## FE Hf0.5Zr0.5O2(111) (Pca2_1) between (111)-oriented rhodium plates with no voltage across them, 6 cation planes thick, ordered alloy, fcc Rh strained to fit the film, abrupt single-domain model, polarization counted from cubic fluorite, with 1 O added for each outermost cation at its top interface
spin-polarized r2SCAN+rVV10 on geometries relaxed without spin results
remark: not checked against measurements
energy difference between the polarities (polarized up minus down): -0.62 J/m²